Computed values

Within PBEsol, the β-Ga2O3 (-201)-TB (remark: from thin grains and few k-points, so it can be tenths of an eV off) is found to have an E_HO − E_VBM(bulk) of 0.09 eV and a lowest unoccupied level with respect to the bulk conduction band bottom of -0.02 eV.
Within RPBE//rev-vdW-DF2, adsorbed cyclo[C(C(C)(CH2))CH(O)CC(C)CHCH] on the Ru(0001) surface (remark: the same calculation in rev-vdW-DF2 missed its lab check) is found to have a formation energy E_f with respect to gaseous CH4, H2O and H2 of 15.33 eV.
a self-trapped hole center in the peroxide configuration (q = +2) in a low-density (4.75 g/cm³) a-InGaZnO4 model (Fermi level at the conduction band minimum, against the perfect film) was studied in HSE06 (remark: a learned potential made the glass; not checked against measurements, and a related check on crystals missed), where its standard deviation over sites at the top of the valence band of the formation energy (charge +2) equals 0.21 eV.
Within PBE0-D3(BJ)//ωB97X-D3(BJ), gaseous Cu(CO)2⁻ (triplet, anion of: dicarbonylcopper) (remark: the singlet is spin-contaminated, so the true gap is probably about twice this) is found to have an electronic energy of the singlet state with respect to the triplet state of 0.17 eV.
the gas-phase DI channel e⁻ + AlH(OH2) → 2e⁻ + Al(OH2)⁺ + H was studied in r2SCAN-D4//ωB97X-D3(BJ) (remark: not checked against measurements; a structure keeps a stray imaginary mode), where its E_th (thermochemical, 0 K) equals 8.23 eV.
the Tc–In pair (neutral atoms, isolated) (lowest-energy electronic solution found, head-on encounter, energy as E_CM) was studied in scalar-relativistic MP2 (remark: not checked against measurements), where its distance of closest approach at 1000 eV equals 0.701 Å and its distance of closest approach at 3000 eV equals 0.502 Å.
Within ωB97M-V/SMD//B3LYP-D4, Si–C bond cleavage in SiF3-CH(SiH3)2 (SiC or SiCO cluster model) via acid hydrolysis with H3O⁺ in water (1 M etchant, 3 more waters treated explicitly, associative channel) (remark: this method missed its lab check; probably too high, as the hydronium must stay beside the bond) is found to have a ΔG(separated reactants → reactant complex) at 25 °C of 35.2 kJ/mol, a ΔG_TS1 vs. isolated reactants (Si–O bond making plus 2 H transfers, T = 25 °C) of 83.2 kJ/mol, a ΔG(INT) vs. separated reactants (adduct, 25 °C) of 73.5 kJ/mol, a Gibbs energy of the second transition state relative to the separated reactants (Si-O forms, Si-C breaks and H transfer, 25 °C) of 187.0 kJ/mol and a Gibbs free energy of the product complex relative to the separated reactants at 25 °C of -21.4 kJ/mol.
Within r2SCAN, Mo substitution for Al at the (101)[010] symmetric tilt GB in CuAl2 (θ phase) (X_Al substitutional at the GB, distance to GB plane 1.4 Å, one X atom per 0.92 nm²) (remark: not checked against measurements; a lower structure of the clean boundary exists) is found to have a solute binding energy relative to a substitutional site in bulk CuAl2, negative if bound of -0.28 eV.
Within PBE0-D3(BJ), the gas-phase reaction TiEt(NMe2)3 → TiH(NMe2)3 + C2H4 (remark: not checked against measurements) is found to have a reaction enthalpy at 298 K of 132.6 kJ/mol and a reaction entropy ΔS_r (298 K, 1 bar) of 144 J/(mol K).
the reaction Hdmap* → dmap* + H* on Ni/Si-terminated NiSi(111) (Hdmap: 1-dimethylamino-2-propanol, dmap: 1-dimethylamino-2-propoxide) was studied in harmonic transition-state theory on r2SCAN+rVV10//rev-vdW-DF2 (remark: the same calculation in rev-vdW-DF2 missed its lab check on barriers), where its log10 k_fwd (s⁻¹) at 200 °C equals 9.3, its log10 k_fwd (s⁻¹) at 300 °C equals 9.7, its log10 k_fwd (s⁻¹) at 400 °C equals 10.0, its log10 of the reverse rate constant in s⁻¹ at 300 °C, per site at unit coverages equals -4.1 and its log10 of the reactive sticking coefficient at 300 °C equals 0.0.
the aqueous cleavage of the Si-Si bond of SiH2(OH)-SiH2PH2 (a cluster model of phosphorus-doped silicon) by water (3 further explicit waters, in pure water, direct path with no adduct) was studied in PBE0-D3(BJ)/SMD//B3LYP-D4 (remark: this method missed its lab check; the change with temperature is unreliable), where its log10 of the per-bond transition state theory rate in s⁻¹ at 80 °C in pure H2O equals -3.6 and its log10 of the per-bond transition state theory rate in s⁻¹ at 160 °C in pure H2O equals -2.1.
Within r2SCAN+rVV10, AlMe3 adsorbed on a free monolayer of WS2 (molecular adsorbate, areal density 0.72 nm⁻²) is found to have a deformation energy of the substrate of 0.00 eV, an adsorbate strain energy (distortion/interaction analysis) of 0.09 eV, an interaction energy of the deformed adsorbate and surface of -0.62 eV and a nonlocal correlation contribution to the adsorption energy (dispersion) of -0.34 eV.